Simulation summary

At the DFT-r2SCAN level, TiRuTe (F-43m) (+3% biaxial strain in the (111) plane) shows a lattice constant a of 6.172 Å, a density of 7.828 g/cm³, a mean distance to the nearest neighbour of 2.584 Å, a shortest distance from Ru to its first shell of neighbours of 2.553 Å, a longest distance from Ru to its first shell of neighbours of 2.712 Å and a strain normal to the (111) plane of -2.840 %.